Ni₂SrAs₂ in No. 69 by DFT-PBE → atomic volume 18.3 Å3/atom
ordered Hf₀.₅Ti₀.₅Si in No. 11 by DFT-PBEsol → density of electronic states g(E) within roughly 0.2 eV on either side of the Fermi level 0.277 states/eV per atom
CaF2-type nickel disilicide, Co_Ni, 1 in 8 by DFT-PBE → density of electronic states g(E) within roughly 0.4 eV on either side of the Fermi level 0.261 states/eV per atom
WAsBr in No. 186, sheet, 1 layer by rev-vdW-DF2 (remark: doubtful) → E_vac − E_CBM 5.28 eV